HgS2Sn (11-20) in R-3m, No. 166, t_film = 3.6 Å
functional: r2SCAN meta-GGA
electron affinity χ: 3.6 eV

Al2AsInP2 (010) in Cm, No. 8, t_film = 6.0 Å
functional: MVS
ionization energy: 5.9 eV

RhAg8 in I4/mmm, (001) surface, 4.1 Å film
functional: HSE06 hybrid DFT
remark: doubtful: it includes the strain energy of another functional's geometry
surface energy γ: 1.0 J/m²

HfMgRh4Zn2 in P4/mmm, No. 123, neutral V_{Zn} (site 2 of 2), 32-atom supercell
functional: vdW-DF3-opt2
DOS near EF (about ±0.4 eV): 0.479 states/eV per atom

BaCu2Mg in P6_3/mmc, No. 194
functional: r2SCAN meta-GGA
a-axis lattice constant: 4.537 Å
c: 11.18 Å
density: 4.813 g/cm^3
average nearest-neighbour interatomic distance: 2.762 Å
minimum nearest-neighbour distance: 2.641 Å

CuSnTi2 in P4/mmm, No. 123, Pt_{Cu}, 1 out of 8
functional: r2SCAN meta-GGA
substitution energy: -1.5 eV

OZn (110) in I4/m, No. 87, t_film = 11.6 Å
functional: HSE06 hybrid DFT
ionization energy: 6.7 eV
observed: OZn (P63mc): ionisation energy 7.47 eV (valence band maximum relative to vacuum)

Fe5MnNi4 in Pmmm, No. 47
functional: HSE06 hybrid DFT
remark: doubtful
heat of formation: -0.1 eV/atom

In2NP in P3m1, No. 156, C_{N} (site 1 of 3), 1 out of 9
functional: r2SCAN meta-GGA
a-axis lattice constant: 3.828 Å
c: 19.27 Å
average distance from the dopant site to its 4 nearest neighbors: 2.237 Å
ΔV_atom/V_atom: 0.162 %

Cl3MoO in P2_1/c, No. 14, neutral V_{Cl} (site 2 of 3), 40-atom supercell
functional: HLE17
remark: doubtful
net spin magnetization integrated over the cell: 6.985 Bohr magnetons
maximum spin magnetic moment on a single atom: 1.393 Bohr magnetons

LaAgAsF, (100) film, about 8 Å thick (on the ordered crystal's own axes), with Br for the outermost F
functional: DFT (PBEsol)
average nearest-neighbour interatomic distance: 2.565 Å
thickness excluding van der Waals radii: 8.695 Å
substituent–host NN distance in the slab: 3.005 Å

1T-HfTe2 in P-3m1, No. 164, Pb_{Hf}, 1 out of 9
functional: r2SCAN+D3(BJ)
a-axis lattice constant: 4.023 Å
c: 6.686 Å
average distance from the dopant site to its 6 nearest neighbors: 3.084 Å
ΔV_atom/V_atom: 1.339 %